Calculated properties

formula & symmetry & case & functional & result \\
\hline
Ti-W-Re compound TiW2Re & F-43m & - & r²SCAN & net magnetic moment 0.00 μB per atom \\
Be3GeMgN4 & P3m1 & start: r²SCAN & G0W0@r2SCAN & least direct gap by G0W0 from r2SCAN 3.23 eV; excess of the least direct gap over the band gap by G0W0 from r2SCAN 0.00 eV \\
LaYO2(O2) & Cm & - & r²SCAN & bulk modulus 141 GPa \\
Br4CdMn2Pb2Se3 & C2/m & - & r2SCAN+U+rVV10 & largest atomic moment 4.45 μB; magnetisation 0.00 T; lead of parallel spins over the best other order -20 meV per magnetic atom \\